Calculated properties

Crystal & Symmetry & Theory & Result \\
\hline
Al2SeS2 & C2/m & r2SCAN+rVV10 & modulus of hydrostatic compression 23.5 GPa \\
Ti$_4$FeRh$_3$ & P4/mmm, no. 123 & r²SCAN & magnetization M 0.01 μB per atom \\